Simulation summary

Task: estimate the r²SCAN result for the (10-11) facet of fcc gold (12.1-Å-thick slab).
Answer: electron work function 5.14 eV
Experimentally, Au (Fm-3m) has a work function of 5.1 eV (photoelectric).

Q: What does HSE06 give for a (100) film of Sc4Ga2O (about 8 Å thick (on the ordered crystal's own axes), with Y for the outermost Sc)?
A: The electron work function is 3.14 eV.

Task: estimate the PBEsol result for the (110) facet of N5TaY4 (I4, tetragonal) (21.1-Å-thick slab).
Answer: electron work function 2.22 eV

Task: estimate the r²SCAN result for the (001) surface of Mg2Si (Pnma) (8.0 Å film).
Answer: electron work function 3.44 eV

Q: What does r2SCAN+D3(BJ) give for the (110) facet of CuHfIrSc (F-43m, cubic) (9.1-Å-thick slab)?
A: The electron work function is 3.84 eV.

Q: What does PBEsol give for the (110) facet of Ag3Ga2Sr (C2/m, monoclinic) (12.4-Å-thick slab)?
A: The electron work function is 3.37 eV.

Task: estimate the r²SCAN result for the (100) facet of Co3MoNi4 (I4/mmm, tetragonal) (6.9-Å-thick slab).
Answer: electron work function 4.64 eV

Task: estimate the HSE06 result for the (010) facet of CoSn4 (Ccce, orthorhombic) (11.5-Å-thick slab).
Answer: electron work function 4.31 eV

Task: estimate the HSE06 result for a (110)-oriented slab of As4Nb5Pd4 (thickness ~7 Å, Pt replacing the outermost Pd atoms).
Answer: electron work function 4.50 eV

Q: What does HSE06 give for a (10-10)-oriented slab of V2W (around 11 Å thick, {211} surface in the parent cubic setting)?
A: The electron work function is 3.95 eV.

Task: estimate the HSE06 result for the (110) surface of SrCa2Au3 (P4/mmm) (12.9 Å film).
Answer: electron work function 2.74 eV

Q: What does PBEsol give for the (001) facet of Zn3Zr2 (Cmcm, orthorhombic) (8.4-Å-thick slab)?
A: The electron work function is 4.24 eV.

Task: estimate the r2SCAN+D3(BJ) result for the (10-11) facet of C8La (P6/mmm, hexagonal) (12.7-Å-thick slab).
Answer: electron work function 1.83 eV

Task: estimate the HSE12s result for the (10-10) surface of Y6RuSb2 (P-62m) (21.1 Å film).
Answer: electron work function 2.94 eV

Task: estimate the HSE06 result for a (001) film of Co2Ni (about 10 Å thick ({100} on the underlying cubic axes), with Rh for the outermost Co).
Answer: electron work function 4.59 eV

Q: What does LDA give for the (10-11) facet of Ti (titanium) (P6/mmm, hexagonal) (15.9-Å-thick slab)?
A: The electron work function is 3.90 eV.
As measured, Ti (P63/mmc) has a work function of 4.33 eV (approximate).

Q: What does HSE06 give for the (100) surface of NiCu (Pnma) (7.0 Å film) (remark: doubtful)?
A: The electron work function is 4.31 eV.

Q: What does v2-sregTM give for a (10-10) film of RhIn2 (about 13 Å thick)?
A: The electron work function is 4.23 eV.

Task: estimate the r²SCAN result for the (110) facet of Hf6N5 (C2/m, monoclinic) (13.7-Å-thick slab).
Answer: electron work function 3.62 eV

Task: estimate the HSE06 result for the (101) facet of ordered Ta0.1Nb0.9 (P4/mmm, tetragonal) (9.6-Å-thick slab).
Answer: electron work function 3.52 eV

Q: What does HSE06 give for the (110) surface of TiNb4Mo5 (P4/mmm) (6.8 Å film)?
A: The electron work function is 4.70 eV.

Q: What does r²SCAN give for the (110) facet of Bi2Pd (Fm-3m, cubic) (14.3-Å-thick slab)?
A: The electron work function is 4.28 eV.

Q: What does rev-vdW-DF2 give for the (001) facet of Hf2Sn (I4/mmm, tetragonal) (19.2-Å-thick slab)?
A: The electron work function is 4.09 eV.

Task: estimate the HISS result for the (110) facet of Al2Co3Si (P4/mmm, tetragonal) (3.9-Å-thick slab) (remark: doubtful: the result may owe much to the strain of another method's geometry).
Answer: electron work function 4.42 eV